DFT results

According to WC, a (110)-oriented surface of CrMn<sub>2</sub>Si (space group P4/mmm) (5.9 Å film) (remark: doubtful) has an E<sub>vac</sub> − E<sub>F</sub> of 4.71 eV.

At the HSE level, Sn2SiSe4 (space group Cm) shows a CBM effective mass of 0.50 m_0.

According to HSE, a (001)-oriented surface of CaAg<sub>4</sub>P<sub>2</sub> (space group P4<sub>2</sub>/mnm) (6.1 Å film) has an E<sub>vac</sub> − E<sub>F</sub> of 4.72 eV.

At the r²SCAN level, Rh<sub>Si</sub><sup>0</sup> in IrRhCuSi (space group F-43m) (32-atom cell) shows an electronic density of states near the Fermi level (within about 0.4 eV) of 0.555 states/eV per atom.

At the DFT-LDA level, a sheet of HfTe5 (space group Cm) (3 layers) (remark: doubtful) shows an E<sub>vac</sub> − E<sub>F</sub> of 4.68 eV.

At the HSE level, H<sub>O</sub> (site 2 of 3) in Ba<sub>2</sub>WO<sub>3</sub>F<sub>4</sub> (space group Cc) (1 in 12) shows a substitutional energy of 3.91 eV.

At the GGA-PBEsol level, a (100)-oriented surface of orthorhombic YFO (8.3 Å film) shows an E<sub>vac</sub> − E<sub>F</sub> of 4.36 eV.

According to HSE, a (010)-oriented surface of Y<sub>6</sub>CSe<sub>5</sub> (space group C2/m) (17.8 Å film) has an E<sub>vac</sub> − E<sub>F</sub> of 2.70 eV.

According to TM, a (100)-oriented surface of LaGa<sub>2</sub>Al<sub>4</sub> (space group Cmmm) (8.5 Å film) has an E<sub>vac</sub> − E<sub>F</sub> of 3.96 eV.

At the SOGGA level, V<sub>In</sub><sup>0</sup> in IrIn<sub>2</sub>O<sub>6</sub> (space group Pnnm) (36-atom cell, from the pure elements) (remark: doubtful: it includes the strain energy of another functional's geometry) shows a defect formation enthalpy ΔH<sub>f</sub> of 5.94 eV.

According to vdW-DF3-opt1, a (10-10)-oriented surface of HfIrIn (space group P-62m) (22.1 Å film) has an E<sub>vac</sub> − E<sub>F</sub> of 4.43 eV.

At the OFR2 level, Zr<sub>Ti</sub> (site 2 of 2) in Ti<sub>3</sub>NiS<sub>6</sub> (space group P-31c) (1 in 12) shows an electronic density of states near the Fermi level (within about 0.4 eV) of 0.450 states/eV per atom.

According to HSE, the (100) surface of ZrNbGa (space group I4/mmm) (3.8 Å film) has an electronic density of states near the Fermi level (within about 0.2 eV) of 1.025 states/eV per atom.

At the HISS level, a neutral Va$_{\mathrm{Sr}}$ center (site 2 of 2) in AuSr$_4$N$_2$I (space group No. 166) (32-atom cell) (remark: doubtful) shows a calculated largest energy gap near the Fermi level of 0.547 eV.

At the r²SCAN level, Ti<sub>Y</sub> (site 2 of 3) in Y<sub>3</sub>Sc<sub>2</sub>InN<sub>6</sub> (space group Cm) (1 in 6) shows a calculated largest energy gap near the Fermi level of 0.946 eV and a calculated gap between the highest occupied and lowest unoccupied levels of 0.000 eV.

At the HSE06+D3 level, boron monoselenide (space group R3m) shows a unit-cell parameter a of 3.218 Å, a unit cell dimension c of 21.97 Å, a D<sub>calc</sub> of 4.541 g/cm³, an average nearest-neighbor distance ⟨d<sub>NN</sub>⟩ of 1.893 Å and an average interlayer spacing of 7.323 Å.

According to GGA-PBEsol, a (110)-oriented surface of HfZrSi<sub>2</sub> (space group P4/mmm) (10.6 Å film) has a calculated electronic band gap of 0.00 eV.

At the HSE level, HfZr<sub>2</sub>SiC<sub>4</sub> (space group P3m1) shows a unit-cell parameter a of 3.454 Å, a unit cell dimension c of 11.38 Å, a D<sub>calc</sub> of 6.170 g/cm³, an average nearest-neighbor distance ⟨d<sub>NN</sub>⟩ of 2.069 Å and a minimum distance between any two atoms of 1.889 Å.

At the TM level, a (100)-oriented surface of CaPd<sub>4</sub>Bi<sub>2</sub> (space group P4<sub>2</sub>/mnm) (12.0 Å film) (remark: doubtful: it includes the strain energy of another functional's geometry) shows a surface energy per unit area of 1.02 J/m².

According to r²SCAN+rVV10, As substituting for S (site 2 of 3) in a sheet of WMoS3Se (16.7% As) (remark: doubtful) has an E<sub>vac</sub> − E<sub>F</sub> of 5.67 eV.

According to r²SCAN, a (10-10)-oriented surface of La<sub>3</sub>In<sub>2</sub>Ga (space group P-3m1) (4.7 Å film) has an average nearest-neighbor distance ⟨d<sub>NN</sub>⟩ of 3.238 Å, a distance between the top and bottom atomic planes of the slab of 3.123 Å and a minimum distance between any two atoms of 3.210 Å.

According to SOGGA, CsLi<sub>2</sub>BiBr<sub>6</sub> (space group R-3) has a calculated largest energy gap near the Fermi level of 3.286 eV and a calculated gap between the highest occupied and lowest unoccupied levels of 3.286 eV.

At the GGA-PBEsol level, Sr<sub>5</sub>SnS<sub>6</sub> (space group C2/m) shows a ΔE<sub>f</sub> of -1.89 eV per atom.

According to EV93, a (100)-oriented slab of Ba<sub>2</sub>CdB<sub>2</sub>O<sub>6</sub> (about 8 Å thick) has a conduction band minimum below the vacuum level of 1.32 eV.

At the optPBE-vdW level, VTe<sub>3</sub> (space group P2<sub>1</sub>/m) shows an electronic density of states near the Fermi level (within about 0.2 eV) of 0.565 states/eV per atom, a degree of spin polarisation around E<sub>F</sub> of 31.46 % and a maximum atom-resolved spin moment of 0.756 μ_B.

At the HSE level, a (10-10)-oriented surface of SrMgAg<sub>2</sub>In<sub>2</sub> (space group P-3m1) (12.3 Å film) shows an electronic density of states near the Fermi level (within about 0.2 eV) of 0.464 states/eV per atom.

At the HSE06+D3 level, Li<sub>2</sub>SeI<sub>6</sub> (space group R-3) shows a calculated direct gap E<sub>g</sub>,dir of 2.496 eV.

According to r²SCAN-L, La2ScIr4Sb3 (space group C222) has an electronic density of states near the Fermi level (within about 0.4 eV) of 0.632 states/eV per atom.

At the TM level, Pt<sub>Pd</sub> (next to 8 Pd and 4 Ta) in TaPd<sub>6</sub>Te (space group P4/mmm) (1 in 24) (remark: doubtful: it includes the strain energy of another functional's geometry) shows a substitutional energy of -0.28 eV.

At the GGA-PBEsol level, Co<sub>7</sub>Si (space group Fm-3m) shows a unit-cell parameter a of 6.917 Å.

At the PBEsol+DMFT level, Bi<sub>Ge</sub> in orthorhombic copper metagermanate (12.5% Bi) (remark: not the ground state) shows a largest local d moment surviving at long times in the paramagnet of 0.887 μ_B and a maximum instantaneous local moment of a d shell of 0.953 μ_B.

At the GGA-PBEsol level, Ag<sub>10</sub>Zn<sub>2</sub>AsP (space group I4/mmm) shows a bulk modulus B<sub>0</sub> of 99 GPa.